Computed values

Formula & Case & Method & Remark & lg(k$_{fwd}$/s⁻¹) at 200 °C & lg(k$_{fwd}$/s⁻¹) at 300 °C & lg(k$_{fwd}$/s⁻¹) at 400 °C & log10 of the reverse reaction rate per site in s⁻¹ at unit coverages and 300 °C & Reactive sticking coefficient at 300 °C (log10) \\
\hline
Al(acac)Cl$_2$* → Al(acac)Cl* + Cl* on the Al/Sc-terminated Al$_3$Sc(111) surface & acac: acetylacetonate & harmonic transition-state theory on r²SCAN+rVV10//rev-vdW-DF2 & the same calculation in rev-vdW-DF2 missed its lab check on barriers & 8.8 & 9.5 & 10.1 & 10.6 & 0.0 \\